* Hf4Ru7As6 (Im-3m, #229): PBEsol bulk modulus B 217 GPa
* InGeSe (R-3m, #166): r²SCAN bulk modulus B 24 GPa